Sc2TiO5 in Cmc21 by r2SCAN+U+rVV10 → volume 12.4 Å³ per atom